Simulation summary

We ran r2SCAN-L on tungsten-site manganese (Mn_{W}) in monoclinic MgWO4 (1 in every 4 substituted) (remark: doubtful: it includes the strain energy of another functional's geometry) and found that its substitution energy is 4.9 eV. We ran GGA-PBEsol on the (001) surface of Zn3In in Cmcm (8.4 Å film) and found that its mean nearest-neighbor separation is 2.625 Å, its slab thickness between the outermost nuclei is 6.556 Å and its shortest interatomic distance is 2.522 Å.